Calculated properties

1. Si(nPr)(OMe)3 adsorbed on amorphous SiO2 with 4.1 Si-CH3 per nm², non-dissociative adsorption, θ = 0.69 nm⁻²: RPBE-D3//r2SCAN+rVV10 (remark: not checked against measurements; one small patch, and a learned potential made the glass) adsorption energy (negative if bound) -0.77 eV